Computed values

ordered Sb2Se1.5Te1.5 in #6, Br substitutional on Te (site 1 of 3), 1 in 12 by PBE+D3(BJ) → a-axis lattice constant 7.163 Å, cell parameter along the b axis 4.181 Å, lattice parameter c 10.03 Å, ⟨d⟩ from the doped site to its 6 NNs 3.219 Å, relative change in volume per atom 0.325 %
Cu, (111)-oriented surface, 16.4 Å film by BLYP → vacuum work function 4.54 eV [expt.: work function 4.94 eV (single crystal, (111) face, clean surface)]
Cd2Hg2Mg3ZnSe8 in Cm by PBE → average distance from Zn to its 4 nearest neighbors 2.508 Å, average distance from Mg to its 4 nearest neighbors 2.600 Å
Hg2Rb in #74, (100)-oriented surface, 8.0 Å film by PBEsol → average distance from each atom to its closest neighbor 3.236 Å, slab thickness d between the centres of the outermost atoms 5.416 Å, shortest interatomic distance 3.030 Å
tungstenite (WS2) in #194, neutral vacancy on the W sublattice, 24-atom cell, W-rich by optB88-vdW (remark: doubtful: it includes the strain energy of another functional's geometry) → defect formation energy 6.10 eV
PtCuTeS in I-4m2 by PBE (remark: doubtful: it includes the strain energy of another functional's geometry) → energy relative to the composition-weighted average of PtCuTe2 and PtCuS2 in their P4/mmm forms 64.39 meV/atom
Hf3SnGe2Si2O16 in P1 by PBE → conduction-band effective mass 1.22 m₀
orthorhombic RuB2, (100)-oriented surface, 7.1 Å film by r2SCAN → average distance from each atom to its closest neighbor 1.882 Å, slab thickness d between the centres of the outermost atoms 5.573 Å, shortest interatomic distance 1.712 Å
bct Sn in #139, (100)-oriented surface, 11.9 Å film by PBEsol → average distance from each atom to its closest neighbor 3.171 Å, slab thickness d between the centres of the outermost atoms 9.678 Å, shortest interatomic distance 3.145 Å
ordered YSc0.5In0.5N2 in #139, neutral vacancy on the Y sublattice, 32-atom cell by r2SCAN (remark: doubtful: the moment doesn't fit the electron count, so bands are partly filled on this k-mesh) → calculated largest gap near EF 0.307 eV, calculated HOMO-LUMO gap 0.000 eV
ordered W0.5Mo0.5Te2 in #187, Fe substitutional on W, 1 in 4 by vdW-DF-cx → calculated HOMO-LUMO gap 0.021 eV
ordered Sn0.5Ge0.5Se2 in #10, sheet, 1 layer by r2SCAN+rVV10 → calculated energy gap 0.49 eV